DFT-r2SCAN predicts that Na substituting for Zr in Zr2V3Cr (space group R-3m) (1 in 8) has a density of states within about 0.4 eV of the Fermi level of 1.318 states/eV per atom. DFT-PBEsol predicts that La2Pd2AlGa3Ge2 (space group C2) (remark: doubtful: it relaxed to a cell whose proportions differ from the given one's by over 8%) has a density of states within about 0.4 eV of the Fermi level of 0.274 states/eV per atom and an energy of mixing from LaPdGa2Ge and LaPdAl2Ge in the Imm2 structure of 7.847 meV/atom. DFT-PBEsol gives a neutral germanium-site vacancy (V_Ge) (site 1 of 4) in Ni3RhGe4 (space group Pm, monoclinic) (32-atom cell) a density of states within about 0.4 eV of the Fermi level of 0.412 states/eV per atom. MS-PBEl predicts that ThMg2 (space group Fd-3m, cubic) has a density of states within about 0.4 eV of the Fermi level of 0.998 states/eV per atom. SCAN gives Al3Ru2 (space group I4/mmm, tetragonal) a density of states within about 0.4 eV of the Fermi level of 0.286 states/eV per atom. r2SCAN-L gives B substituting for C (site 3 of 7) in SiC (space group Cm) (14.3% B) a density of states within about 0.4 eV of the Fermi level of 0.134 states/eV per atom. OFR2 gives ordered LaAs0.5Sb0.5 (space group R-3m, rhombohedral) a density of states within about 0.4 eV of the Fermi level of 0.155 states/eV per atom. DFT-HSE06 predicts that V substituting for Au in beta-Ti3Au (space group Pm-3n) (1 in 8) has a density of states within about 0.4 eV of the Fermi level of 0.791 states/eV per atom.